With N12-SX, we obtain for the (100) face of orthorhombic La2STe2 in Cmc2_1 (9.0 Å thick) a computed band-gap energy of 1.84 eV.

Calculations on orthorhombic Ti12SnPb3 in Imm2 with HSE06 yield a computed band-gap energy of 0.00 eV.

With r²SCAN+SOC, we obtain for the (100) face of orthorhombic MgPtPd4 in Cmmm (3.9 Å thick) a computed band-gap energy of 0.00 eV.

With PBEsol, we obtain for the (010) face of monoclinic Ca2PbSnO6 in P2_1/c (11.6 Å thick) a computed band-gap energy of 0.99 eV.

Calculations on the (110) surface of Mn2FeSn in F-43m (6.3 Å film) with HISS yield a computed band-gap energy of 0.00 eV.

Calculations on the (0001) face of rhombohedral Au3Sn3Bi in R-3 (12.1 Å thick) with r²SCAN+SOC yield a computed band-gap energy of 0.00 eV.

With HISS, we obtain for the (11-20) surface of Ba2CaBiO6 in R-3 (9.2 Å film) a computed band-gap energy of 0.00 eV.

With mBEEF, we obtain for the (010) face of orthorhombic dicopper tin trisulfide in Fdd2 (17.1 Å thick) a computed band-gap energy of 0.18 eV.

With DD-RSH-CAM, we obtain for hexagonal Ba2PbBr3I3 in P-62m a computed band-gap energy of 4.28 eV.

With GAM, we obtain for tetragonal Pt2NiCuAl4 in P4mm a computed band-gap energy of 0.00 eV.

Calculations on orthorhombic LuAlSi in Cmcm with r²SCAN+SOC yield a computed band-gap energy of 0.00 eV.

With HSE06, we obtain for the (100) surface of Cd2ZnS2Te in Imm2 (8.3 Å film) a computed band-gap energy of 2.31 eV.

Calculations on a (100) film of Pd2Au2Bi (about 14 Å thick (on the ordered crystal's own axes)) with HSE06 yield a computed band-gap energy of 0.00 eV.

With r²SCAN+D3(BJ)-ATM, we obtain for the (010) face of monoclinic iridium diphosphide in P2_1/c (14.5 Å thick) a computed band-gap energy of 0.00 eV. Measurements on bulk IrP2 (P21/c) find an optical gap of 1.1 eV (298 K).

With r2SCAN, we obtain for a nanosheet of tetragonal Ti3Se2 in I4/mmm (1-layer) a computed band-gap energy of 0.00 eV.

Calculations on a (001) surface slab of RhPt2Bi4 (approximately 12 Å thick, indexed in the ordered unit cell, with Sb on the outermost Bi sites) with HISS+SOC yield a computed band-gap energy of 0.00 eV.

Calculations on hexagonal Ca3Sn in P6_3/m with PBEsol yield a computed band-gap energy of 0.00 eV.

With HSE06, we obtain for the (010) face of monoclinic La3Au4Sn2 in C2/m (7.0 Å thick) a computed band-gap energy of 0.00 eV.

With WC, we obtain for tetragonal Rb2AgAuH6 in I4/mmm a computed band-gap energy of 2.20 eV.

With HSE06+D3(BJ), we obtain for tetragonal RbKBrI in P4/mmm a computed band-gap energy of 5.12 eV.

With PBEsol, we obtain for the (11-20) face of rhombohedral CuFeSb in R3m (8.1 Å thick) a computed band-gap energy of 0.00 eV.

Calculations on the (001) face of monoclinic NbPt2Pd6 in C2/m (17.7 Å thick) with SCAN+rVV10 yield a computed band-gap energy of 0.00 eV.

With HSE06, we obtain for TiTa2Mo6 in P-31m a computed band-gap energy of 0.00 eV.

With HSE12s, we obtain for the (001) face of orthorhombic Pb4CdS5 in Immm (10.3 Å thick) a computed band-gap energy of 0.36 eV.

Calculations on the (110) face of tetragonal Mg4NbPd5 in P4/mmm (8.3 Å thick) with HSE06 yield a computed band-gap energy of 0.00 eV.

With LDA, we obtain for a nanosheet of rhombohedral ZrBrCl in R3m (2L) a computed band-gap energy of 0.54 eV.

With r²SCAN+rVV10, we obtain for the (100) face of tetragonal Ir8Co in I4/mmm (8.0 Å thick) a computed band-gap energy of 0.00 eV.

With HSE06, we obtain for the (100) face of tetragonal Ti2NbCN2 in I4mm (6.1 Å thick) a computed band-gap energy of 0.00 eV.

Calculations on the (001) face of orthorhombic Hf5NbRu6 in Immm (20.3 Å thick) with LDA yield a computed band-gap energy of 0.00 eV.

Calculations on the (001) face of orthorhombic ZrWSi in Pnma (8.2 Å thick) with LDA yield a computed band-gap energy of 0.00 eV.

Calculations on VIr in C2/m with PBEsol+DMFT yield a computed band-gap energy of 0.00 eV.

With r2SCAN, we obtain for the (001) surface of SrLaCo in Cmcm (9.8 Å film) a computed band-gap energy of 0.00 eV.